With PBE+U, we obtain for HgFe3Cs4F12 [R-3m] a formation energy of -2.6 eV per atom.
Calculations on SnZrPb2O6 [Fm-3m] with vdW-DF-C09 (remark: doubtful: it includes the strain energy of another functional's geometry) yield a formation energy of -2.2 eV per atom.
Calculations on VTi [Pm-3m] with DFT (LDA) (remark: doubtful: it includes the strain energy of another functional's geometry) yield a formation energy of 0.2 eV per atom.
With DFT-PBEsol, we obtain for Pd6TaSc [P4/mmm] a formation energy of -0.7 eV per atom.